Calculated properties

| formula | space group | theory | result |
|---|---|---|---|
| Ba2BiIrO6 | P-1 | r²SCAN | % change in a per 1% change in cell volume 0.37; Δb/b (%) per 1% ΔV/V 0.38; per cent change in c-axis length for a unit-cell volume change of 1 per cent 0.38 |
| ZrCoSn | P-62m | r²SCAN | % change in a per 1% change in cell volume 0.30; per cent change in c-axis length for a unit-cell volume change of 1 per cent 0.41 |
| kravtsovite (PdAg2S) | - | r²SCAN | % change in a per 1% change in cell volume 0.18; Δb/b (%) per 1% ΔV/V 0.01; per cent change in c-axis length for a unit-cell volume change of 1 per cent 0.81 |
| CaBiO3 | R3 | r²SCAN | % change in a per 1% change in cell volume 0.22; per cent change in c-axis length for a unit-cell volume change of 1 per cent 0.56 |
| Ga2GeO5 | Pnnm | r²SCAN | % change in a per 1% change in cell volume 0.48; Δb/b (%) per 1% ΔV/V 0.34; per cent change in c-axis length for a unit-cell volume change of 1 per cent 0.18 |
| K3Pr(PO4)2 | P21/m | r²SCAN | % change in a per 1% change in cell volume 0.43; Δb/b (%) per 1% ΔV/V 0.37; per cent change in c-axis length for a unit-cell volume change of 1 per cent 0.21 |
| CrVMo2O6 | R3 | r2SCAN+U | % change in a per 1% change in cell volume 0.34; per cent change in c-axis length for a unit-cell volume change of 1 per cent 0.33 |
| Ba2Mn2O5 | Pbam | r2SCAN+U | % change in a per 1% change in cell volume 0.40; Δb/b (%) per 1% ΔV/V 0.33; per cent change in c-axis length for a unit-cell volume change of 1 per cent 0.27 |
| SrCaSn | Pnma | r²SCAN | % change in a per 1% change in cell volume 0.41; Δb/b (%) per 1% ΔV/V 0.24; per cent change in c-axis length for a unit-cell volume change of 1 per cent 0.35 |
| delafossite YCuO2 | R-3m | r²SCAN | % change in a per 1% change in cell volume 0.42; per cent change in c-axis length for a unit-cell volume change of 1 per cent 0.16 |
| MnB4 | Immm | r²SCAN | % change in a per 1% change in cell volume 0.39; Δb/b (%) per 1% ΔV/V 0.39; per cent change in c-axis length for a unit-cell volume change of 1 per cent 0.22 |
| mu-Nb6Co7 | - | r²SCAN | % change in a per 1% change in cell volume 0.33; per cent change in c-axis length for a unit-cell volume change of 1 per cent 0.35 |
| RhSi | P21/c | r²SCAN | % change in a per 1% change in cell volume 0.19; Δb/b (%) per 1% ΔV/V 0.08; per cent change in c-axis length for a unit-cell volume change of 1 per cent 0.49 |
| Mg3TeSe2 | Cc | r2SCAN+rVV10 | % change in a per 1% change in cell volume 0.33; Δb/b (%) per 1% ΔV/V 0.34; per cent change in c-axis length for a unit-cell volume change of 1 per cent 0.33 |
| Sr2ZnN2 | I4/mmm | r²SCAN | % change in a per 1% change in cell volume 0.39; per cent change in c-axis length for a unit-cell volume change of 1 per cent 0.22 |
| Bi2Sb2S3 | R-3m | r2SCAN+rVV10 | % change in a per 1% change in cell volume 0.05; per cent change in c-axis length for a unit-cell volume change of 1 per cent 0.91 |
| Al2Si2O7 | C2/c | r²SCAN | % change in a per 1% change in cell volume 0.60; Δb/b (%) per 1% ΔV/V 0.20; per cent change in c-axis length for a unit-cell volume change of 1 per cent 0.23 |
| ZrWO4 | I41/amd | r2SCAN+U | % change in a per 1% change in cell volume 0.33; per cent change in c-axis length for a unit-cell volume change of 1 per cent 0.33 |
| chalcopyrite MgGeP2 | - | r²SCAN | % change in a per 1% change in cell volume 0.27; per cent change in c-axis length for a unit-cell volume change of 1 per cent 0.45 |
| BaIn2Te4 | Cccm | r2SCAN+rVV10 | % change in a per 1% change in cell volume 0.22; Δb/b (%) per 1% ΔV/V 0.38; per cent change in c-axis length for a unit-cell volume change of 1 per cent 0.40 |
| Sc3S4 | C2/m | r²SCAN | % change in a per 1% change in cell volume 0.38; Δb/b (%) per 1% ΔV/V 0.27; per cent change in c-axis length for a unit-cell volume change of 1 per cent 0.38 |
| La3B2N4 | Immm | r²SCAN | % change in a per 1% change in cell volume 0.45; Δb/b (%) per 1% ΔV/V 0.27; per cent change in c-axis length for a unit-cell volume change of 1 per cent 0.28 |
| Bi2Si2O7 | C2/m | r²SCAN | % change in a per 1% change in cell volume 0.07; Δb/b (%) per 1% ΔV/V 0.81; per cent change in c-axis length for a unit-cell volume change of 1 per cent 0.18 |
| SrNi2Fe(PO4)3 | Imma | r2SCAN+U | % change in a per 1% change in cell volume 0.29; Δb/b (%) per 1% ΔV/V 0.34; per cent change in c-axis length for a unit-cell volume change of 1 per cent 0.38 |